Calculated properties

With PBE0-D3(BJ), we obtain for the gas-phase reaction ReCp(CO)2(PH3) → ReCp(CO)2 + PH3 a Re-P distance to the leaving ligand in the reactant of 2.298 Å, a total Wiberg-Mayer bond order to the leaving ligand of 0.75, a relaxed force constant of the bond that breaks of 236 N/m, a Bader charge on the leaving ligand in the reactant of 0.10 e and an electronic dissociation energy to unrelaxed fragments of 269 kJ/mol.